Computed values

According to rev-vdW-DF2, the reaction Pt(CH3)2(CO)2* → Pt(CH3)(CO)2* + CH3* on Si-terminated PtSi(011) (axes b < a < c) precovered with 5.7 I per nm² (1.58 nm² cell) (remark: the surface itself rearranges; the layer rearranges into a higher form than its reference, and a lower one may exist) has a Pt-C distance in the transition state (breaking bond) of 2.33 Å, a magnitude of the transition state's imaginary frequency (rigid slab) of 173 cm-1, a net Bader charge on the adsorbate in the transition state of -0.19 e and a zero-point correction to the forward barrier of -0.04 eV.